{"formula": "Co8NiPt2", "sg": "Cm", "xc": "PET-OMat-S (machine-learned potential)", "volume [Å³/atom]": 11.8}
{"formula": "Cu7BiO12", "sg": "Im-3", "case": "neutral H_{i} defect, 40 atoms/cell", "xc": "HSE06", "density of states within about 0.4 eV of the Fermi level [states/eV per atom]": 0.237}